DFT results

With harmonic transition-state theory on optB88-vdW//rev-vdW-DF2, we obtain for the reaction Rh(C2H4)2(Cp)* → Rh(C2H4)(Cp)* + C2H4* on Rh(111) precovered with 5.1 H per nm² (surface cell area 1.57 nm²) (remark: the same calculation in rev-vdW-DF2 missed its lab check on clean surfaces' barriers; a lower path, on which other bonds change too, may exist; only an estimate, as no saddle converged; may be too fast, as any rise to the separated fragments isn't counted) a log10 of the forward rate coefficient in s⁻¹ at 200 °C of 4.6, a log10 of the forward rate coefficient in s⁻¹ at 300 °C of 6.5 and a log10 of the forward rate coefficient in s⁻¹ at 400 °C of 7.9.
With harmonic transition-state theory on r²SCAN+rVV10//rev-vdW-DF2, we obtain for the reaction of adsorbed H2 with adsorbed Cl to form adsorbed HCl and adsorbed H on ruthenium (0001) (remark: the same calculation in rev-vdW-DF2 missed its lab check on barriers; probably too high; only an estimate, as no saddle converged) a log10(kf/s⁻¹) at 200 °C, per site at unit coverages of -2.9, a log10(kf/s⁻¹) at 300 °C, per site at unit coverages of 0.2, a log10(kf/s⁻¹) at 400 °C, per site at unit coverages of 2.3 and a log10(k_rev/s⁻¹) at 300 °C, per site at unit coverages of 11.7.
Calculations on the reaction MoOI* → MoO* + I* on Mo(321) with harmonic transition-state theory on r²SCAN+rVV10//rev-vdW-DF2 (remark: the same calculation in rev-vdW-DF2 missed its lab check on barriers; an earlier saddle may be higher) yield a log10 of the forward rate coefficient in s⁻¹ at 200 °C of 10.5, a log10 of the forward rate coefficient in s⁻¹ at 300 °C of 10.7, a log10 of the forward rate coefficient in s⁻¹ at 400 °C of 10.9 and a log10(k_rev/s⁻¹) at 300 °C, per site at unit coverages of 10.5.